r²SCAN+rVV10 gives In5GaCl8 in F-43m a volume per atom of 34 Å3/atom. r²SCAN+rVV10 predicts that C13H16N2S in P-1 has a volume per atom of 9 Å3/atom. r2SCAN predicts that Au2Pd3Y in No. 65 has a volume per atom of 17 Å3/atom. r2SCAN gives ScHf2NbN4 in P2/m a volume per atom of 11 Å3/atom. r²SCAN+rVV10 predicts that CsH2F in No. 59 has a volume per atom of 18 Å3/atom. r²SCAN+rVV10 gives C26H24N6O4 in P-1 a volume per atom of 9 Å3/atom. r2SCAN predicts that WSrBa2O6 in No. 14 has a volume per atom of 16 Å3/atom. r2SCAN predicts that Cu2S2O7 in No. 15 has a volume per atom of 14 Å3/atom. r2SCAN gives In3CuLa3 in No. 12 a volume per atom of 29 Å3/atom. r²SCAN+U predicts that Li2MoO3 in C2/m has a volume per atom of 9 Å3/atom. r2SCAN gives LiPdF4 in P21/c a volume per atom of 12 Å3/atom. r²SCAN+U predicts that Fr3MnF6 in I4/mmm has a volume per atom of 22 Å3/atom. r2SCAN gives Cr16SiC4 in No. 12 a volume per atom of 11 Å3/atom. r2SCAN gives Al6Ga2Ir in No. 189 a volume per atom of 16 Å3/atom. r²SCAN+U gives CrAg2Rb3F9 in No. 164 a volume per atom of 16 Å3/atom. r2SCAN gives Sn2Y5Ge2 in No. 64 a volume per atom of 27 Å3/atom.